DFT results

compound	symmetry	theory	remark	magnetic moment per atom [Bohr magnetons per atom]
KInS₂	P6₃/mmc, No. 194	r²SCAN	-	0.00
calcium metaphosphate	P2₁/c, No. 14	r²SCAN	-	0.00
beta-magnesium silver antimonide	-	r²SCAN	-	0.00
Cd3O2(SO4)	P-1	r²SCAN	-	0.00
Ti3Ag2	I4/mmm	r²SCAN	-	0.09
Y₂₄Cu₇MoO₄₈	P1, No. 1	r2SCAN+U	the magnetic order is undecided	0.04
Ti₃NbAl₂C₂	P3m1, No. 156	r²SCAN	-	0.00
Hg₂TeO₅	C2/c, No. 15	r²SCAN	-	0.00
VNi₆Ge	P4/mmm, No. 123	r²SCAN	the magnetic order is undecided	0.03
h-ScRuSi	-	PBEsol	-	0.00
SrSbSe₃	P2₁2₁2₁, No. 19	r2SCAN+rVV10	-	0.00
Cs₂NaGaP₂	Ibam, No. 72	r²SCAN	-	0.00
V₅C₂	P1̄, No. 2	r²SCAN	-	0.00
Mg4Zr	I4/mmm	r²SCAN	-	0.00
Ta₃Co₅	R3̄m, No. 166	r²SCAN	-	0.99
In₆WO₁₂	R3̄, No. 148	r2SCANh	-	0.00
ZnInSiAs3	Cm	r2SCAN+rVV10	-	0.00
Ta₃SI₄Cl₃	P3m1, No. 156	HSE06+D3	-	0.00
Zn₁₂ZrTi₂₃O₆₀	Cm, No. 8	r²SCAN	-	0.00
Sr₈Ta₁₅SbO₄₈	P1, No. 1	r2SCANh	-	0.00
SrSbO₃	P2₁/c, No. 14	HSE06	-	0.00
Ba₂PtIn₃	Cm, No. 8	r²SCAN	-	0.00
MgCd₂ZnSe₄	I4̄, No. 82	r²SCAN	-	0.00
Sr₇ZnAl₁₂O₂₄Se₂	R3m, No. 160	HSE06	-	0.00
AuB₂₆N₂₇	Cm, No. 8	r2SCAN+rVV10	-	0.00
TiSnO4	Cmmm	r²SCAN	-	0.00
Li₂HgSiO₄	I4̄2m, No. 121	r²SCAN	-	0.00
magnesium nitride chloride	R3̄m, No. 166	HSE06	-	0.00
Sc₃Fe₄Ge₄	Immm, No. 71	r²SCAN	-	0.00
Ni15Ti4O24	P-3m1	r2SCAN+U	-	0.37
V₆CrGa	Pm3̄, No. 200	r²SCAN	-	0.02
AuIn₃O₆	C2/m, No. 12	HSE06	-	0.00